DFT results

rev-vdW-DF2 predicts that AlF2I* → AlFI* + F* on the Al-terminated Al3Ta(110) surface has a Al-F distance in the transition state (breaking bond) of 2.64 Å, a magnitude of the transition state's imaginary frequency (rigid slab) of 112 cm-1, a net Bader charge on the adsorbate in the transition state of -1.32 e and a zero-point correction to the forward barrier of -0.03 eV.
rev-vdW-DF2 predicts that fluorine abstraction from adsorbed Al(N(CH3)2)3F by the aluminum/rhodium-terminated (110) face of RhAl to leave Al(N(CH3)2)3 and F on the surface has a Al-F distance in the transition state (breaking bond) of 1.95 Å, a magnitude of the transition state's imaginary frequency (rigid slab) of 84 cm-1, a net Bader charge on the adsorbate in the transition state of -1.01 e and a zero-point correction to the forward barrier of -0.10 eV.